{"compound": "hexagonal scandium indium carbide (ScIn3C3)", "space_group": "P-6m2, no. 187", "method": "DFT (PBEsol)", "electronic DOS in a window of about ±0.2 eV centered on the Fermi energy [states/eV per atom]": 0.652}
{"compound": "trigonal mercury bismuth sulfide (HgBiS2)", "space_group": "P3m1, no. 156", "method": "rev-vdW-DF2", "electronic DOS in a window of about ±0.2 eV centered on the Fermi energy [states/eV per atom]": 0.419, "average electron speed at the Fermi level [10⁵ m/s]": 4.330}
{"compound": "trigonal GeReS2Se2", "space_group": "P3m1, no. 156", "system": "in the PdReS2Se2 lattice", "method": "RPBE", "electronic DOS in a window of about ±0.2 eV centered on the Fermi energy [states/eV per atom]": 0.505, "degree of spin polarisation around E_F [%]": 55.94, "maximum atom-resolved spin moment [Bohr magnetons]": 0.665}
{"compound": "trigonal CuGeSb2Te5", "space_group": "P3m1, no. 156", "system": "uniaxial strain ∥ [1-100]: -1%", "method": "rev-vdW-DF2", "electronic DOS in a window of about ±0.2 eV centered on the Fermi energy [states/eV per atom]": 0.459, "strain energy E_s [meV atom⁻¹]": 0.264, "uniaxial stress (tension positive) [GPa]": -0.366}
{"compound": "hexagonal intermetallic CoAg", "space_group": "P-6m2, no. 187", "method": "PW91", "electronic DOS in a window of about ±0.2 eV centered on the Fermi energy [states/eV per atom]": 0.983, "average electron speed at the Fermi level [10⁵ m/s]": 3.471, "degree of spin polarisation around E_F [%]": -69.21, "maximum atom-resolved spin moment [Bohr magnetons]": 1.813}
{"compound": "trigonal NbMoS3Se", "space_group": "P3m1, no. 156", "system": "external pressure of 1 GPa", "method": "DFT-LDA", "electronic DOS in a window of about ±0.2 eV centered on the Fermi energy [states/eV per atom]": 0.457}
{"compound": "VSe2", "system": "sheet, -0.5% uniaxial strain along a shortest lattice vector", "method": "optB88-vdW", "remark": "not the ground state; doubtful", "electronic DOS in a window of about ±0.2 eV centered on the Fermi energy [states/eV per atom]": 0.698, "degree of spin polarisation around E_F [%]": -13.95, "maximum atom-resolved spin moment [Bohr magnetons]": 0.326}
{"compound": "WMo3N4", "space_group": "P-6m2", "system": "-3% uniaxial strain along [0001]", "method": "DFT (PBE)", "electronic DOS in a window of about ±0.2 eV centered on the Fermi energy [states/eV per atom]": 0.374}
{"compound": "AuGaSeTe", "space_group": "P3m1", "method": "DFT (PBEsol)", "electronic DOS in a window of about ±0.2 eV centered on the Fermi energy [states/eV per atom]": 0.212, "average electron speed at the Fermi level [10⁵ m/s]": 2.945}
{"compound": "hexagonal Mn2SbPb", "space_group": "P-6m2, no. 187", "system": "(0001) in-plane biaxial strain of +2%", "method": "MS2", "electronic DOS in a window of about ±0.2 eV centered on the Fermi energy [states/eV per atom]": 0.431, "average electron speed at the Fermi level [10⁵ m/s]": 5.967, "degree of spin polarisation around E_F [%]": 1.65, "maximum atom-resolved spin moment [Bohr magnetons]": 3.574}
{"compound": "tetragonal ordered CuGa1.5Al1.5", "space_group": "P-4m2, no. 115", "system": "in the Ag2Ga3Al3 lattice", "method": "WC", "electronic DOS in a window of about ±0.2 eV centered on the Fermi energy [states/eV per atom]": 0.366}
{"compound": "hexagonal ZnSiN2", "space_group": "P-6m2, no. 187", "method": "DFT-LDA", "electronic DOS in a window of about ±0.2 eV centered on the Fermi energy [states/eV per atom]": 0.377, "average electron speed at the Fermi level [10⁵ m/s]": 3.567}